Calculated properties

collision-limit rate theory on PBE0-D3(BJ)//ωB97X-D3(BJ) predicts that the vapor-phase conversion of ScBr<sub>3</sub> and AlH<sub>3</sub> into ScHBr<sub>2</sub> and AlH<sub>2</sub>Br by exchange of ligands (remark: not checked against measurements; no saddle was found, and the real rate may be far lower; the pair may be trapped as a complex) has a log10 of an upper limit on the rate constant (cm³ molecule⁻¹ s⁻¹) at 100 °C in the high-pressure limit of -16.6, a log10 of an upper limit on the rate constant (cm³ molecule⁻¹ s⁻¹) at 200 °C in the high-pressure limit of -14.6, a log10 of an upper limit on the rate constant (cm³ molecule⁻¹ s⁻¹) at 300 °C in the high-pressure limit of -13.3 and a log10 of an upper limit on the rate constant (cm³ molecule⁻¹ s⁻¹) at 400 °C in the high-pressure limit of -12.4.
collision-limit rate theory on ωB97M-V//ωB97X-D3(BJ) predicts that the vapor-phase conversion of ScCl<sub>3</sub> and BH<sub>3</sub> into ScHCl<sub>2</sub> and BH<sub>2</sub>Cl by exchange of ligands (remark: not checked against measurements; no saddle was found, and the real rate may be far lower) has a log10 of an upper limit on the rate constant (cm³ molecule⁻¹ s⁻¹) at 100 °C in the high-pressure limit of -24.2, a log10 of an upper limit on the rate constant (cm³ molecule⁻¹ s⁻¹) at 200 °C in the high-pressure limit of -20.7, a log10 of an upper limit on the rate constant (cm³ molecule⁻¹ s⁻¹) at 300 °C in the high-pressure limit of -18.4 and a log10 of an upper limit on the rate constant (cm³ molecule⁻¹ s⁻¹) at 400 °C in the high-pressure limit of -16.8.
collision-limit rate theory on PBE0-D3(BJ)//ωB97X-D3(BJ) gives the vapor-phase conversion of Rh(CH<sub>2</sub>CHCH<sub>2</sub>)(CO)<sub>2</sub> and Zn(C<sub>2</sub>H<sub>5</sub>)<sub>2</sub> into Rh(C<sub>2</sub>H<sub>5</sub>)(CO)<sub>2</sub> and Zn(CH<sub>2</sub>CHCH<sub>2</sub>)(C<sub>2</sub>H<sub>5</sub>) by exchange of ligands (remark: not checked against measurements; no saddle was found, and the real rate may be far lower; one step's saddle wasn't found in DFT) a log10 of an upper limit on the rate constant (cm³ molecule⁻¹ s⁻¹) at 100 °C in the high-pressure limit of -21.8, a log10 of an upper limit on the rate constant (cm³ molecule⁻¹ s⁻¹) at 200 °C in the high-pressure limit of -19.1, a log10 of an upper limit on the rate constant (cm³ molecule⁻¹ s⁻¹) at 300 °C in the high-pressure limit of -17.3 and a log10 of an upper limit on the rate constant (cm³ molecule⁻¹ s⁻¹) at 400 °C in the high-pressure limit of -16.0.
collision-limit rate theory on r2SCAN-D4//ωB97X-D3(BJ) predicts that the gas-phase reaction Al(CH3CH(CH3)O)(CH3)2 + Si(OCH3)(OSiH3)3 → Al(CH3O)(CH3)2 + Si(OSiH3)3(OCH(CH3)2) (second reactant: a molecular model of a methoxy group; surface modeled: silica) (remark: not checked against measurements; no saddle was found, and the real rate may be far lower; the pair has a much lower bound form, so the molecule may stay on the site instead) has a log10 of an upper limit on the rate constant (cm³ molecule⁻¹ s⁻¹) at 100 °C in the high-pressure limit of -10.4, a log10 of an upper limit on the rate constant (cm³ molecule⁻¹ s⁻¹) at 200 °C in the high-pressure limit of -10.4, a log10 of an upper limit on the rate constant (cm³ molecule⁻¹ s⁻¹) at 300 °C in the high-pressure limit of -10.4 and a log10 of an upper limit on the rate constant (cm³ molecule⁻¹ s⁻¹) at 400 °C in the high-pressure limit of -10.3.